First-principles data

Within LAK, rhombohedral Hf$_{2}$N$_{5}$Ta$_{3}$ [#166] (at the lattice parameters of Hf$_{2}$W$_{3}$N$_{5}$) is found to have a mean density of states in a window of roughly ±0.2 eV centred on E$_{F}$ of 0.340 states/eV per atom.

orthorhombic Ag$_{2}$CuSn [#25] (strained +4.5% in shear between [001] and [100]) was studied in rev-vdW-DF2, where its mean density of states in a window of roughly ±0.2 eV centred on E$_{F}$ equals 0.258 states/eV per atom.

Within r2SCAN, tetragonal CuO [#131] is found to have a mean density of states in a window of roughly ±0.2 eV centred on E$_{F}$ of 0.538 states/eV per atom and an average v$_{F}$ of 3.072 10⁵ m/s.

LiGe3O4 [Cmmm] (at 20 GPa) was studied in PBE, where its mean density of states in a window of roughly ±0.2 eV centred on E$_{F}$ equals 0.191 states/eV per atom.

GeInSbTe₄ [R3m, #160] (keeping the GeBiSbTe₄ lattice) was studied in rev-vdW-DF2 (remark: doubtful), where its mean density of states in a window of roughly ±0.2 eV centred on E$_{F}$ equals 0.646 states/eV per atom.

CuMg4As3 [P-6m2] (at 2 GPa) was studied in PBEsol, where its mean density of states in a window of roughly ±0.2 eV centred on E$_{F}$ equals 0.185 states/eV per atom.

hexagonal close-packed Pb was studied in PBEsol, where its mean density of states in a window of roughly ±0.2 eV centred on E$_{F}$ equals 0.524 states/eV per atom and its average v$_{F}$ equals 12.02 10⁵ m/s.

Within PBE, rhombohedral CoIr [#166] (biaxial ε$_{∥}$ = -1.5%, (0001) plane) (remark: not the ground state) is found to have a mean density of states in a window of roughly ±0.2 eV centred on E$_{F}$ of 1.420 states/eV per atom, an average v$_{F}$ of 3.811 10⁵ m/s, a spin polarization P close to the Fermi level of -9.42 %, a maximum site-projected spin moment of 1.520 μB, a strain energy per atom of 12.30 meV per atom and a mean in-plane stress σ$_{∥}$ (positive = tensile) of -10.42 GPa.

Within PBEsol, AuHF2 [P4/mmm] is found to have a mean density of states in a window of roughly ±0.2 eV centred on E$_{F}$ of 0.210 states/eV per atom and an average v$_{F}$ of 8.890 10⁵ m/s.

Within PBEsol, trigonal Bi$_{2}$Hg$_{3}$ [#164] (at the lattice parameters of Au$_{3}$Bi$_{2}$) is found to have a mean density of states in a window of roughly ±0.2 eV centred on E$_{F}$ of 0.407 states/eV per atom.

alpha-ThSi2-type Si$_{2}$Sr was studied in r2SCAN, where its mean density of states in a window of roughly ±0.2 eV centred on E$_{F}$ equals 0.284 states/eV per atom.

cubic Ag$_{2}$TiZn [#225] was studied in WC, where its mean density of states in a window of roughly ±0.2 eV centred on E$_{F}$ equals 0.492 states/eV per atom and its average v$_{F}$ equals 4.163 10⁵ m/s.

Pb5P [R32] was studied in PBE, where its mean density of states in a window of roughly ±0.2 eV centred on E$_{F}$ equals 0.560 states/eV per atom.

tetragonal RuW [#123] (at the lattice parameters of NbRu) was studied in LDA, where its mean density of states in a window of roughly ±0.2 eV centred on E$_{F}$ equals 1.459 states/eV per atom and its average v$_{F}$ equals 3.956 10⁵ m/s.

Within r2SCAN, orthorhombic Ag$_{2}$AuBi$_{2}$ [#64] (biaxial ε$_{∥}$ = -2.4%, (100) plane) (remark: doubtful) is found to have a mean density of states in a window of roughly ±0.2 eV centred on E$_{F}$ of 0.436 states/eV per atom.

rhombohedral BiFe$_{2}$LaO$_{6}$ [#155] (without spin polarization) was studied in PBE, where its mean density of states in a window of roughly ±0.2 eV centred on E$_{F}$ equals 1.204 states/eV per atom.

tetragonal AlCuO$_{2}$ [#123] was studied in vdW-DF-cx (remark: doubtful), where its mean density of states in a window of roughly ±0.2 eV centred on E$_{F}$ equals 0.267 states/eV per atom.

hexagonal N$_{4}$Nb$_{2}$TaZr [#187] (uniaxial [0001] strain of +1.5%) was studied in PBEsol, where its mean density of states in a window of roughly ±0.2 eV centred on E$_{F}$ equals 0.213 states/eV per atom, its strain energy per atom equals 4.215 meV per atom and its uniaxial stress σ (positive in tension) equals 8.645 GPa.

tetragonal S$_{4}$TiZr [#119] was studied in r2SCAN (remark: doubtful), where its mean density of states in a window of roughly ±0.2 eV centred on E$_{F}$ equals 0.052 states/eV per atom.

cubic KLaNbO$_{6}$Pb [#216] (at 2.5 GPa) was studied in LDA (remark: doubtful), where its mean density of states in a window of roughly ±0.2 eV centred on E$_{F}$ equals 0.287 states/eV per atom.

Within rSCAN, Pb2BiNbO6 [P4/mmm] is found to have a mean density of states in a window of roughly ±0.2 eV centred on E$_{F}$ of 0.192 states/eV per atom.

Within r2SCAN, monoclinic CoGe [C2/m] (+4.5% shear strain between [010] and [100]) is found to have a mean density of states in a window of roughly ±0.2 eV centred on E$_{F}$ of 0.525 states/eV per atom.

tetragonal O$_{6}$Pb$_{2}$TaTi [#123] was studied in PBEsol, where its mean density of states in a window of roughly ±0.2 eV centred on E$_{F}$ equals 0.292 states/eV per atom and its spin polarization P close to the Fermi level equals 16.03 %.

Within PBE, trigonal BaBi$_{2}$Sn$_{2}$ [#164] (remark: doubtful) is found to have a mean density of states in a window of roughly ±0.2 eV centred on E$_{F}$ of 0.504 states/eV per atom.